{"compound": "Hf7Ca2O16", "space_group": "R-3, No. 148", "system": "O self-interstitial", "method": "r2SCAN with HSE06 band edges", "(2+/1+) level relative to the valence band maximum [eV]": 0.38}
{"compound": "SnCeOS2", "space_group": "P4/nmm, No. 129", "method": "DFT (r2SCAN)", "L* (CIELAB colour)": 61, "a* (CIELAB colour)": -7, "b*": -4, "CIELAB chroma C*": 8}
{"compound": "Mn2AsO5H", "space_group": "Pnnm, No. 58", "system": "at T = 300 K", "method": "r2SCAN+U", "anharmonic phonon line width in % of frequency (heat-capacity-weighted average)": 3.2}
{"compound": "In6TeO12", "space_group": "R-3, No. 148", "system": "In self-interstitial, growth conditions most conducive to defect formation", "method": "r2SCAN with HSE06 band edges", "remark": "further charges may be stable", "formation energy (charge +2, Fermi level at VBM) [eV]": -0.61}
{"compound": "AuIrTi", "space_group": "C2/m, No. 12", "method": "DFT (r2SCAN)", "size of the Ir NMR quadrupolar coupling CQ [MHz]": 302, "position of the highest-frequency peak in the iridium NQR spectrum [MHz]": 151, "electric field gradient Vzz at Au [×10²¹ V/m²]": 9.25, "Au-site field-gradient asymmetry parameter": 0.77, "size of the Au NMR quadrupolar coupling CQ [MHz]": 122, "position of the highest-frequency peak in the gold NQR spectrum [MHz]": 66.9}
{"compound": "AgPd3Cl8", "space_group": "C2/m", "method": "r2SCAN+rVV10 shifted to the HSE06 gap", "α_dir(589 nm) [per μm]": 25}
{"compound": "Au2AgLa", "space_group": "Pmmn, No. 59", "method": "DFT (r2SCAN)", "electric field gradient Vzz at Au [×10²¹ V/m²]": 12.6, "Au-site field-gradient asymmetry parameter": 0.76, "size of the Au NMR quadrupolar coupling CQ [MHz]": 166, "position of the highest-frequency peak in the gold NQR spectrum [MHz]": 90.8}
{"compound": "CoLa2Ca", "space_group": "R3m, No. 160", "method": "DFT (r2SCAN)", "cohesive energy (E_coh) [eV atom⁻¹]": 3.63, "density of states at the Fermi level [per eV per atom]": 0.78, "bare Sommerfeld coefficient [mJ/(mol K²)]": 7.40, "crystal density [g/cm3]": 4.55}
{"compound": "open-framework Si (Si24)", "system": "interstitial Li atom, growth conditions most conducive to defect formation", "method": "r2SCAN with HSE06 band edges", "formation energy with the Fermi level at midgap [eV]": 0.07}
{"compound": "AgPd2Fe", "space_group": "R3m, No. 160", "method": "r2SCAN with spin–orbit coupling", "Fe orbital magnetic moment (spin quantization axis along c) [Bohr magnetons]": 0.077, "orbital moment of Fe for a-axis magnetisation [Bohr magnetons]": 0.049}
{"compound": "film of cubic PbS(110) on tetragonal Bi2O2Se(103)", "method": "r2SCAN+rVV10 with HSE06 band edges", "remark": "this method missed its lab check", "conduction band offset of PbS with respect to Bi2O2Se [eV]": 0.31}
{"compound": "AuCu4Ge", "space_group": "Imma, No. 74", "method": "DFT (r2SCAN)", "electric field gradient Vzz at Au [×10²¹ V/m²]": -7.85, "Au-site field-gradient asymmetry parameter": 0.25, "size of the Au NMR quadrupolar coupling CQ [MHz]": 104, "position of the highest-frequency peak in the gold NQR spectrum [MHz]": 52.5}
{"compound": "Ru4MnV5", "space_group": "P4/mmm, No. 123", "method": "DFT (r2SCAN)", "spin-wave stiffness [meV Å²]": 3360, "exchange stiffness [pJ/m]": 27}
{"compound": "tetragonal scheelite VBiO4", "system": "Bi on the vanadium site", "method": "r2SCAN with HSE06 band edges", "remark": "further charges may be stable", "classical hole capture barrier (q = -1) [eV]": 0.34}
{"compound": "Al0.5625Ga0.4375As0.3125Sb0.6875/In0.1875Al0.3125Ga0.5Sb heterostructure, (001) orientation, at the in-plane lattice constant of InAs", "method": "HSE06 with spin–orbit coupling", "conduction band offset of In0.1875Al0.3125Ga0.5Sb with respect to Al0.5625Ga0.4375As0.3125Sb0.6875 [eV]": -0.001}
{"compound": "ZrNbMn2", "space_group": "P4/mmm", "method": "DFT (r2SCAN)", "C33 [GPa]": 138}
{"compound": "Al5As3S3", "space_group": "Pmm2", "method": "DFT (r2SCAN)", "root mean square displacement (RMSD) of Al along the crystallographic a axis at 298 K [Å]": 0.095, "rms displacement u_rms of Al along [010] at T = 298 K [Å]": 0.093, "rms vibrational amplitude of aluminum in the c direction at 298 K [Å]": 0.098, "root mean square displacement (RMSD) of As along the crystallographic a axis at 298 K [Å]": 0.088, "rms displacement u_rms of As along [010] at T = 298 K [Å]": 0.088, "rms vibrational amplitude of arsenic in the c direction at 298 K [Å]": 0.090}
{"compound": "LiAlO2(100) covered by RuAl(110)", "method": "r2SCAN+rVV10", "remark": "this method failed a lab check: a work of adhesion's change between two substrates", "interfacial cleavage energy [J/m²]": 0.99, "work of adhesion (capped at twice the metal surface energy) [J/m²]": 0.99, "Young contact angle θY [°]": 129}
{"compound": "In4Sb2S9", "space_group": "P-3c1, No. 165", "system": "electrons", "method": "r2SCAN with spin–orbit coupling", "remark": "The undoped crystal's own electrons and holes change the coefficient by 10 μV/K or more up to 10¹⁸ per cm³ at 900 K, and the second set's often at heavier doping and lower temperature too. Those values hang on the gap, and on giving electrons and holes the same relaxation time. r2SCAN usually makes a gap too narrow. HSE06 gives these bands a gap of 1.43 eV", "maximum S²σ/τ at 300 K [×10¹⁰ W/(m K² s)]": 19, "maximum S²σ/τ at 600 K [×10¹⁰ W/(m K² s)]": 38, "maximum S²σ/τ at 900 K [×10¹⁰ W/(m K² s)]": 50}
{"compound": "Cu2CaAs2", "space_group": "I4/mmm, No. 139", "method": "DFT (r2SCAN)", "light transmittance τv of a 10 nm layer [%]": 41}
{"compound": "Sr3P14", "space_group": "P2_1/c, No. 14", "method": "r2SCAN with spin–orbit coupling", "intrinsic Seebeck coefficient at 900 K [uV/K]": -588}
{"compound": "NiNaRb2F6", "space_group": "I4/mmm, No. 139", "method": "r2SCAN+U", "conduction-band effective mass [m_0]": 5.10}
{"compound": "CuAu2PS4", "space_group": "P1", "method": "DFT (r2SCAN)", "root mean square displacement (RMSD) of P along the crystallographic a axis at 298 K [Å]": 0.094, "rms displacement u_rms of P along [010] at T = 298 K [Å]": 0.093, "rms vibrational amplitude of phosphorus in the c direction at 298 K [Å]": 0.098, "root mean square displacement (RMSD) of S along the crystallographic a axis at 298 K [Å]": 0.110, "rms displacement u_rms of S along [010] at T = 298 K [Å]": 0.105, "rms vibrational amplitude of sulfur in the c direction at 298 K [Å]": 0.123}
{"compound": "RbZn(HSeO3)2Cl", "space_group": "P2/c", "system": "interstitial O", "method": "r2SCAN with HSE06 band edges", "(2+/1+) level relative to the valence band maximum [eV]": 0.88}
{"compound": "ferroelectric orthorhombic HfO2", "system": "Ag substitutional on Hf", "method": "r2SCAN with HSE06 band edges", "zero-phonon line energy E_ZPL for capture of a hole by the defect with charge -3 [eV]": 3.05, "reorganization energy for hole capture by the q = -3 defect [eV]": 0.95, "average vibrational quantum for hole capture by a center of charge -3 [meV]": 58, "free-to-bound emission peak (radiative hole capture, initial q = -3) [eV]": 2.10, "emission linewidth at 300 K for hole capture by the -3 charge state [eV]": 0.61}
{"compound": "Nb4SnBa6O18", "space_group": "R-3m, No. 166", "system": "Ti substitutional on Nb, Wyckoff position 6c at (0, 0, 0.28), growth conditions giving the defect its lowest formation energy", "method": "r2SCAN with HSE06 band edges", "formation energy (charge -1, Fermi level at VBM) [eV]": 2.46}
{"compound": "Co3Fe2Ti", "space_group": "Cmmm, No. 65", "method": "r2SCAN with spin–orbit coupling", "orbital moment μL of Ti for b-axis magnetisation [Bohr magnetons]": -0.017, "orbital moment of Ti for a-axis magnetisation [Bohr magnetons]": -0.016}
{"compound": "Al0.8Er0.2O1.5–Si interface", "method": "DFT (r2SCAN)", "remark": "a learned potential made the glass; this method failed its lab check", "ρ (insulator) [g/cm3]": 4.313, "optical permittivity of the dielectric": 2.882}
{"compound": "Mn3Ti2Ge", "space_group": "R-3m, No. 166", "method": "DFT (r2SCAN)", "mean atomic spin moment of manganese including its induced spin density [Bohr magnetons]": 2.34}
{"compound": "ScKH2As2O8", "space_group": "C2/c, No. 15", "system": "at T = 300 K", "method": "DFT (r2SCAN)", "anharmonic phonon line width in % of frequency (heat-capacity-weighted average)": 4.0}
{"compound": "TaLaBa2O6", "space_group": "C2/m, No. 12", "system": "Cr substitutional on Ta, growth conditions most conducive to defect formation", "method": "r2SCAN with HSE06 band edges", "formation energy with the Fermi level at midgap [eV]": 1.11}
{"compound": "IrSc7Br12", "space_group": "R-3, No. 148", "system": "193Ir Mössbauer spectrum", "method": "r2SCAN+rVV10", "quadrupolar splitting for Ir [mm/s]": -1.48, "electric field gradient Vzz at Ir [×10²¹ V/m²]": -9.58, "Ir-site field-gradient asymmetry parameter": 0.00}